Computed values

one F atom replacing one O atom in amorphous In-Ga-Zn oxide (In:Ga:Zn atomic ratio 3:1:1), at an O site originally bonded to In at 2.06 Å, In at 2.06 Å, In at 2.17 Å, Fermi level at the conduction band minimum, against ½F2 and ½O2
functional: hybrid DFT (HSE06)
remark: a learned potential made the glass; not checked against measurements; one site in one model; it settled at another place or with other bonds; includes a lasting rearrangement of the glass
charged-state formation energy (q = +1): -1.72 eV

monoclinic HfO2, pair made of a Ba substitutional on Hf and a W substitutional on Hf (Ba_Hf–W_Hf), charge -1, spin 1/2, about C1 symmetry, nucleus: Hf with 7 O at 2.04 to 2.30 Å, 3.4 Å from the atom with the most spin
functional: r²SCAN on HSE06 geometries
remark: hardly checked against measurements for such a metal; the isotropic part lacks core polarization
¹⁷⁷Hf Fermi contact hyperfine interaction: 26.0 MHz
dipolar ¹⁷⁷Hf hyperfine coupling constant T (A∥ = a_iso + 2T): 0.95 MHz

β-phase Si3N4 (0001) surface with areal densities of 6.0 NH2/nm² and 6.0 NH/nm², gain peak (mostly the antisymmetric N-H stretch of weakly hydrogen-bonded NH2 bonded to Hf and Si) in the infrared difference spectrum (after less before, reacting groups only, field normal to the surface, 20 cm-1 line width) of the step N-H* + N-Hf(NH2)3* → (N)2Hf(NH2)2* + NH3 (earlier: HfCl4 binds at N-H and loses Cl as HCl, then NH3 replaces the grafted group's Cl with NH2, releasing HCl (three times)), 1.5 nm² cell
functional: r²SCAN+rVV10
remark: such values missed their lab check in r2SCAN+rVV10; the product may have lower forms
vibrational frequency in the harmonic approximation: 3503 cm-1

WC (space group P-6m2), WC-type structure, in hydrostatic tension
functional: DFT (r2SCAN)
remark: not checked against measurements; approximate; only a few wavevectors were tested
soft-phonon-limited theoretical strength (true stress): 63.1 GPa
mean linear engineering strain at the first instability: 10.8 %

CH3CHCH2 adsorbed on Si/Ti-terminated C54-TiSi2(131) (axes a < b < c)
functional: r²SCAN+rVV10//rev-vdW-DF2
remark: the same calculation in rev-vdW-DF2 missed its lab check
adsorbate binding energy (negative = attractive): -1.44 eV
formation energy (reference species: CH4(g), H2(g)): 1.73 eV

the aqueous cleavage of the Ge-H bond of Ge(GeH3)(SiH3)2-H (a cluster model of SiGe) by OH⁻, 3 further explicit waters, etchant at 1 mol/L, direct path with no adduct
functional: r²SCAN-D4/SMD//B3LYP-D4
remark: this method missed its lab check
Gibbs free energy of the reactant complex relative to the separated reactants at 25 °C: 32.2 kJ mol⁻¹
ΔG(separated reactants → TS) at 25 °C for Ge–H rupture accompanied by Ge–O formation and H transfer: 121.1 kJ mol⁻¹
Gibbs free energy of the product complex relative to the separated reactants at 25 °C: 18.9 kJ mol⁻¹

clean NiAl(110) surface, etch step CHF3(g) → CHF (on 1 Ni) + 2 F (each on 1 Al) (CHF3 breaking its C-F bond), 0.92 nm² cell
functional: RPBE//r²SCAN+rVV10
remark: not checked against measurements; its electronic state is in doubt
activation energy Ea, referenced to the adsorbed state: 1.23 eV
ETS relative to the separated reactants: 1.30 eV
reverse reaction barrier: 1.90 eV
overall energy barrier (largest energy rise from any state to any later state): 1.30 eV

amorphous In-Ga-Zn oxide (In:Ga:Zn = 1:3:6), O atom (bonded to 1 In, 1 Ga and 2 Zn; to 1 In and 3 Zn without the defect; 1.72 Å from the defect) at an O vacancy (charge 0; the missing O was bonded to 2 Ga and 1 Zn; nearest metals Ga at 1.0 Å, Ga at 2.0 Å, Zn at 2.4 Å, Zn at 3.1 Å and Zn at 3.6 Å)
functional: HSE06 on r²SCAN geometries
remark: such values missed their lab check; a learned potential made the glass
¹⁷O C_Q: 2.98 MHz

otherwise H-passivated 3C-SiC(001)-2×1, reaction SiHCl3(g) → SiCl3* + H* (dissociative adsorption) at the two atoms of one dimer (bare Si and bare Si), 1.52 nm² cell
functional: r²SCAN+rVV10
transition-state interatomic distance of the Si–Si bond made in the reaction: 3.23 Å
transition-state interatomic distance of the H–Si bond made in the reaction: 1.72 Å
TS bond length of the Si–H bond that is cleaved: 1.62 Å
lower bound on the imaginary mode frequency at the first-order saddle point: 138 cm-1

an extra W atom in amorphous TiO2, charge +4, Fermi level at mid-gap, mean over cells' lowest sites
functional: HSE06 on r²SCAN geometries
remark: not checked against measurements; a learned potential made the glass; charge or spin leaves the guest in some cells
solution energy relative to a free W atom: -11.82 eV

gas-phase ion-pair formation e⁻ + AlMe2(NC4H8) → AlMe(NC4H8)⁺ + CH3⁻ + e⁻, ligand: pyrrolidino
functional: r²SCAN-D4//ωB97X-D3(BJ)
remark: not checked against measurements
thermodynamic threshold energy at 0 K: 9.67 eV

gaseous Si(OSiH3)3(cyclo[C(CH3)CHCHCHCH])
functional: ωB97X-D3(BJ)
magnitude of the dipole moment: 0.56 D

substitutional P on the Si site with added H near the HfO2/Si(001) interface, 8.5 Å into the Si from interface 1, the upper (001) face of Si against HfO2
functional: HISS
remark: one site in one model; not checked against measurements
Eb(H) at constant q = +1 (vs. free H atom, Eb > 0 means bound): 0.60 eV

Ge diffusing through the bulk of bcc Mo
functional: DFT (PBEsol)
remark: the same calculation in r2SCAN missed its lab check
relative energy of substitutional Ge, referenced to the most stable Ge state there: 0.00 eV
energy of the Ge_Mo–v_Mo pair above the most favourable Ge configuration there: 2.64 eV

HfO2 (Pca2₁) doped with Sn at 6.25% of the cation sublattice, clamped to the polar phase's (001) plane at -2% biaxial strain, in its own lowest orientation, one quasi-random Hf30Sn2O64 cell
functional: DFT (r2SCAN)
remark: not checked against measurements
minimum pseudocubic lattice parameter: 4.927 Å
middle pseudocubic lattice parameter: 5.150 Å
pseudocubic long-axis length: 5.273 Å

reaction Ta(CH3)3Cl2* → Ta(CH3)2Cl2* + CH3* on Al-terminated Al3Ta(110) precovered with 3.6 CH3CH(CH2)CH3 per nm², 1.4 nm² cell
functional: harmonic transition-state theory on optB88-vdW//rev-vdW-DF2
remark: the same calculation in rev-vdW-DF2 missed its lab check on clean surfaces' barriers; may be too fast, as any rise to the separated fragments isn't counted; DFT didn't follow the whole path
log10 of the rate constant of the forward reaction in s⁻¹ at 200 °C: -0.6
log10 of the rate constant of the forward reaction in s⁻¹ at 300 °C: 1.6
log10 of the rate constant of the forward reaction in s⁻¹ at 400 °C: 3.1
log10 γ (reaction probability per gas-phase collision with the surface, no blocking by the layer, 300 °C): -10.2